{"compound": "BaTiO₃", "space_group": "C2/c, No. 15", "system": "(001) slab, 11.9 Å thick film", "experiment": "BaTiO3 (phase not stated): electron affinity 3.82 eV (conduction band minimum relative to vacuum)", "method": "HISS", "electron affinity (EA) [eV]": 1.07}
{"compound": "YTiNO₂", "space_group": "I2₁2₁2₁, No. 24", "method": "MS-B86bl", "theoretical largest energy gap near the Fermi level [eV]": 1.677, "theoretical gap between the highest occupied and lowest unoccupied levels [eV]": 1.677}
{"compound": "Y₄AuAl₃", "space_group": "P4/mmm, No. 123", "system": "neutral interstitial Y, 32 atoms per supercell", "method": "HSE06", "remark": "doubtful", "N(E) within ~0.4 eV of EF [states/eV per atom]": 0.507}
{"compound": "Zr₂Ti₃NbN₆", "space_group": "P3m1, No. 156", "system": "neutral Nb on the Zr site (site 2 of 2), 48-atom simulation cell, with respect to the elemental phases", "method": "r2SCAN", "formation enthalpy [eV]": 1.26}
{"compound": "HgMnO₃", "space_group": "R3̄, No. 148", "method": "PBEsol", "largest local spin magnetic moment μ_spin [μB]": 2.399}
{"compound": "rutile TiO₂", "system": "(001) slab, 4.4 Å thick film", "experiment": "TiO2 (rutile, P42/mnm): mean surface energy 2.2 J/m² (surface enthalpy)", "method": "PBEsol", "γ_surf [J/m²]": 2.09}
{"compound": "TiPo", "space_group": "P6₃/mmc, No. 194", "system": "Ti-site Mn, 1 out of 18", "method": "LDA", "N(E) within ~0.4 eV of EF [states/eV per atom]": 1.045, "spin polarization near the Fermi level [%]": -4.70, "net spin magnetization integrated over the cell [μB]": 2.753, "largest local spin magnetic moment μ_spin [μB]": 3.939}
{"compound": "In₂SbBi", "space_group": "I4̄2d, No. 122", "system": "(110) slab, 4.7 Å thick film", "method": "SCAN", "ionization potential [eV]": 4.71}
{"compound": "LaVN₂", "space_group": "P3₁, No. 144", "system": "N-site O, 1 out of 18", "method": "r2SCAN+rVV10", "energy of substitution [eV]": -2.04}
{"compound": "cubic BaSnO₃", "system": "Sn-site Rh, 1 out of 8", "method": "HSE06", "theoretical gap between the highest occupied and lowest unoccupied levels [eV]": 1.705, "net spin magnetization integrated over the cell [μB]": 1, "largest local spin magnetic moment μ_spin [μB]": 0.700}
{"compound": "L12 Ni₃Si", "system": "Ni-site As, 1 out of 24", "method": "vdW-DF-cx", "N(E) within ~0.4 eV of EF [states/eV per atom]": 0.582}
{"compound": "Zn₄Sn₃GeN₈", "space_group": "P1, No. 1", "method": "PET-OMat-S+D3(BJ) (machine-learned potential)", "formation energy from the elements [eV/atom]": -0.16}
{"compound": "VW₈", "space_group": "I4/mmm, No. 139", "system": "(100) slab, 9.4 Å thick film", "method": "HSE06", "theoretical energy gap [eV]": 0.00}
{"compound": "Y₃NiAl₃", "space_group": "P1̄, No. 2", "system": "Ni-site Au, 1 out of 4", "method": "PBEsol", "remark": "doubtful: the average over energy may be far from the value at the Fermi level itself, and can even change the other way", "N(E) within ~0.4 eV of EF [states/eV per atom]": 0.927}
{"compound": "1T-TiTe₂", "system": "Te-site Sn, 1 out of 18", "method": "rVV10", "energy of substitution [eV]": 1.51}
{"compound": "Ga₁₄PbAl₁₀N₂₅", "space_group": "P1, No. 1", "method": "r2SCAN+rVV10", "theoretical largest energy gap near the Fermi level [eV]": 1.858, "theoretical gap between the highest occupied and lowest unoccupied levels [eV]": 0.136}
{"compound": "Ca₃ScTi₂O₉", "space_group": "P3̄m1, No. 164", "method": "r2SCAN", "volume per atom [Å^3/atom]": 12.1}
{"compound": "MgSc₂B₆", "space_group": "P6/mmm, No. 191", "system": "(101̄0) slab, 18.6 Å thick film", "method": "mBEEF", "remark": "doubtful: it includes the strain energy of another functional's geometry", "γ_surf [J/m²]": 2.86}
{"compound": "Nb6WIr", "space_group": "Amm2", "method": "r2SCAN", "N(E) within ~0.4 eV of EF [states/eV per atom]": 0.683}
{"compound": "MgMoFe₄", "space_group": "F4̄3m, No. 216", "system": "neutral Mg vacancy defect, 24 atoms per supercell", "method": "r2SCAN", "remark": "doubtful", "N(E) within ~0.4 eV of EF [states/eV per atom]": 0.652, "spin polarization near the Fermi level [%]": 8.17, "net spin magnetization integrated over the cell [μB]": 29.98, "largest local spin magnetic moment μ_spin [μB]": 2.531}
{"compound": "Ca2GdYLi4Pb4", "space_group": "C2/m", "method": "PBEsol", "formation energy from the elements [eV/atom]": -0.54}
{"compound": "CaRhBi", "space_group": "Pnma, No. 62", "method": "r2SCAN", "N(E) within ~0.4 eV of EF [states/eV per atom]": 0.577}
{"compound": "Y₄AsTe₃", "space_group": "Cmmm, No. 65", "system": "As-site Ni, 1 out of 4", "method": "vdW-DF3-opt2", "N(E) within ~0.4 eV of EF [states/eV per atom]": 0.472}
{"compound": "Ta₂W₂Ru", "space_group": "I4/mmm, No. 139", "system": "neutral Ru vacancy defect, 25 atoms per supercell", "method": "PBEsol", "N(E) within ~0.4 eV of EF [states/eV per atom]": 0.567}